HfTi3Pd2 in P4mm, (110) surface, 6.6 Å film
functional: r²SCAN+rVV10
average DOS within approximately ±0.2 eV of the Fermi level: 1.241 states/eV per atom

La₃Sb₂S in P-3m1
functional: r²SCAN
average DOS within approximately ±0.2 eV of the Fermi level: 0.363 states/eV per atom

ScIrGa(1 0 0) surface in Pnma, d_slab = 6.3 Å
functional: r²SCAN
average DOS within approximately ±0.2 eV of the Fermi level: 0.600 states/eV per atom

Ni2InGa2, (10-10) film, about 11 Å thick (on the ordered crystal's own axes), with Zn for the outermost Ga
functional: HSE
WF: 4.46 eV